First-principles data

We ran HSE06 on a neutral gold vacancy (4-fold site) in Sr₂Au₃Zn₄Sn [P-4m2, #115] (30-atom cell, from the pure elements) (remark: doubtful: it includes the strain energy of another functional's geometry) and found that its formation energy is 1.0 eV.

When a phosphorus dopant on an antimony site in Al₆As₅Sb [R3, #146] (1 in 4) is calculated with r²SCAN, the computed widest gap in the density of states around E_F is 1.923 eV and the computed E_LUMO − E_HOMO is 1.923 eV.

When KSrBi (10-10) [P6₃/mmc, #194] (10.2 Å film) is calculated with r2SCAN+D3(BJ)-ATM+SOC (remark: doubtful: it includes the strain energy of another functional's geometry), the surface energy per unit area is 0.9 J/m².

We ran HSE06 on a neutral O vacancy in Lu2O2Se [P63/mmc] (30-atom cell) and found that its computed widest gap in the density of states around E_F is 1.815 eV and its computed E_LUMO − E_HOMO is 1.815 eV.

When PuMn2Si2 [I4/mmm] is calculated with r²SCAN, the electronic density of states near the Fermi level (within about 0.2 eV) is 0.952 states/eV per atom, the spin polarization near the Fermi level is 29.31 % and the maximum local spin moment is 4.682 Bohr magnetons.

When La substituting for Mo in WC-type MoN [P-6m2] (25% La) is calculated with r2SCAN+rVV10+SOC, the electronic density of states near the Fermi level (within about 0.4 eV) is 0.343 states/eV per atom.

We ran r2SCAN-L on Si substituting for Co in C15 NbCo2 [Fd-3m] (1 in 16) and found that its electronic density of states near the Fermi level (within about 0.4 eV) is 1.434 states/eV per atom.

We ran PBEsol on a neutral indium vacancy (site 3 of 4) in In₂Ga₂PSb₃ [Cm, #8] (48-atom cell, from the pure elements) (remark: doubtful) and found that its formation energy is 1.2 eV.

When the (001) surface of Pd2In [Pnma] (16.5 Å film) is calculated with HSE12s, the electronic density of states near the Fermi level (within about 0.2 eV) is 0.305 states/eV per atom.

When F substituting for Cl in RbRuCl6 [R-3m] (1 in 24) is calculated with r2SCAN+D3(BJ)-ATM, the ΔE_sub is -1.5 eV.

We ran r²SCAN on a neutral Al vacancy in YAu2GaAl [P4/nmm] (30-atom cell, from the pure elements) and found that its formation energy is 2.1 eV.

We ran HSE06 on FeCo₃Ni₃ (0001) [P6₃/m, #176] (10.0 Å film) and found that its computed VBM–CBM gap is 0.0 eV.

When a thin (100)-oriented layer of Nb₂Se (about 14 Å thick) is calculated with MS-PBEl, the electronic density of states near the Fermi level (within about 0.2 eV) is 0.487 states/eV per atom.

We ran HSE12s on a sheet of TiCl3 [C2/c] (2 layers) (remark: doubtful: this k-mesh is coarse for a metal) and found that its ionization potential is 7.6 eV.

When an arsenic dopant on a bismuth site in CsKPb₂Bi₂ [Cm, #8] (1 in 12) is calculated with PBEsol (remark: doubtful: this method may have relaxed the cell to another structure than the given one), the ΔE_sub is 0.3 eV.

When RbCuO₂ (100) [C2/c, #15] (15.9 Å film) is calculated with N12, the ionization potential is 4.7 eV.